DFT results

Crystal; Symmetry; System; Method; Remark; Result
ordered Hf0.6Zr0.4S2; No. 12; -; r²SCAN+D3(BJ); -; E_form -1.9 eV/atom
η-Hf3N2; R-3m; -; SevenNet-l3i5 (machine-learned potential); -; volume 14 Å^3/atom
ZrTa2C3; No. 11; (100) slab, 5.5 Å film; DFT-PBEsol; -; surface energy 3.5 J/m2
MoSi2-type Hf2Cu; No. 139; (100) slab, 7.8 Å film; DFT-r2SCAN; doubtful: it includes the strain energy of another functional's geometry; surface energy 2.3 J/m2
rock-salt RbH; Fm-3m; (110) surface, 12.6 Å film; DFT-PBEsol; -; "vertical distance between the film's topmost and bottommost nuclei 10.30 angstrom; min. internuclear distance 2.822 angstrom"
ordered W0.5Mo0.5Se2; No. 51; -; r²SCAN+D3(BJ); -; hole effective mass (harmonic mean over directions) 0.885 m_0
CuInO2; No. 160; (11-20) slab, 5.2 Å film; DFT-PBE; -; ionisation energy 4.5 eV
GeSb2S4; No. 160; Va_S (q = 0) defect (site 4 of 4), 28-atom cell; B3LYP; -; "calculated largest gap near EF 0.860 eV; calculated highest occupied to lowest unoccupied eigenvalue gap 0.860 eV"